Calculations on KNCO (R3m, no. 160) with optB88-vdW (remark: without LO-TO splitting) yield a top zone-centre optical mode of 2151 cm⁻¹. Calculations on MgCr4Mo (F-43m, no. 216) with HSE06 (remark: without LO-TO splitting) yield a top zone-centre optical mode of 376 cm⁻¹. Calculations on RbCs3Br4 (Im-3m, no. 229) with PET-MAD-S 1.6 (machine-learned potential) (remark: without LO-TO splitting) yield a top zone-centre optical mode of 91 cm⁻¹. With PET-MAD-S 1.6 (machine-learned potential), we obtain for Al5Ga2P4As3 (R3m, no. 160) (remark: without LO-TO splitting) a top zone-centre optical mode of 458 cm⁻¹. Calculations on Mn4CoGa (C2/m) with PET-OMat-S (machine-learned potential) (remark: without LO-TO splitting) yield a top zone-centre optical mode of 289 cm⁻¹. Calculations on ZrMnPd6 (P4/mmm) with LDA (remark: without LO-TO splitting) yield a top zone-centre optical mode of 222 cm⁻¹. Calculations on NiBaS2O8 (R-3, no. 148) with SevenNet-0 (machine-learned potential) (remark: without LO-TO splitting) yield a top zone-centre optical mode of 1085 cm⁻¹. With GGA-PBEsol, we obtain for GaAlPSb (Pmc21) (remark: without LO-TO splitting) a top zone-centre optical mode of 429 cm⁻¹. Calculations on V2SiN2S2 (P-6m2, no. 187) with PET-MAD-S 1.6 (machine-learned potential) (remark: without LO-TO splitting) yield a top zone-centre optical mode of 974 cm⁻¹. With GGA-PBEsol, we obtain for Ru3Ni (Imm2) (remark: without LO-TO splitting) a top zone-centre optical mode of 274 cm⁻¹. Calculations on Cd5HgSSe5 (R3) with PET-MAD-S 1.6 (machine-learned potential) (remark: without LO-TO splitting) yield a top zone-centre optical mode of 256 cm⁻¹. Calculations on PbHg4Se2Te3 (R3m, no. 160) with MACE-MPA-0 (machine-learned potential) (remark: without LO-TO splitting) yield a top zone-centre optical mode of 139 cm⁻¹.